DFT results

With B3LYP-D4/C-PCM, we obtain for the aqueous cleavage of the Nb-O bond of NbO(OH)2-ONbO(OH)2 (a cluster model of Nb2O5) by HF (3 further explicit waters, etchant at 1 mol/L, a path on which the metal first binds the new group) (remark: this method missed its lab check; a lower path may exist; the metal has fewer neighbors than in many solids, so may react far more easily than its film; the metal may hold too few waters; ωB97M-V's barriers on metals are below measured ones; forms with a further bridge, which can be much lower, were left out) a Gibbs energy rise at 25 °C (between the two points that set ωB97M-V's barrier) of 84.9 kJ/mol.

With B3LYP-D4/C-PCM, we obtain for hydrolysis of Si(OSiH3)(OH)2–OSiH3 (a cluster mimicking SiO2) at the Si–O bond promoted by H2SO4(aq) (3 further explicit waters, etchant at 1 mol/L, its parts already together, associative path) (remark: this method missed its lab check) a Gibbs energy rise at 25 °C (between the two points that set ωB97M-V's barrier) of 73.4 kJ/mol.